First-principles data

* vitreous Zr2Al2O7, reaction Zr-O + HBr → Zr-Br + H-O of one molecule with one Zr-O bond, reaction product at a typical 2.17 Å bond, attacked Zr 8-fold coordinated by O, leaving O bound to 1 Al and 2 Zr at 97° and 112° to the bond: r²SCAN+rVV10 (remark: a learned potential made the glass; other bonds change too; the molecule splits at another bond first; the attacked bond doesn't fully break) d(Zr–O) between the attacked and leaving atoms 2.34 Å, d(Zr–Br) between the attacked atom and the Br from the molecule 2.93 Å, distance between the Br of the molecule and the transferred H 2.57 Å, separation between the departing oxygen and the hydrogen being transferred 1.04 Å